First-principles data

Formula & Space group & Case & Method & Pt–N nearest-neighbour bond length for charge +2 [Å] & Δr(Pt) from the lattice site, q = +2 [Å] & Pt–N nearest-neighbour bond length for charge +1 [Å] & Δr(Pt) from the lattice site, q = +1 [Å] & Pt–N nearest-neighbour bond length for charge 0 [Å] & Δr(Pt) from the lattice site, q = 0 [Å] \\
\hline
wurtzite AlN & P63mc & Al-site Pt & HSE06 & 1.97 & 0.18 & 2.01 & 0.13 & 2.09 & 0.03 \\